First-principles data

Hf2Sn2Se5S3, 2D sheet / PET-OMat-S (machine-learned potential) / alloy formation energy referenced to the corresponding HfSnSe4 and HfSnS4 sheets: -3.021 meV atom⁻¹
HfSnSe2S2, 2D sheet / RPBE / alloy formation energy referenced to the corresponding HfSnSe4 and HfSnS4 sheets: 3.784 meV atom⁻¹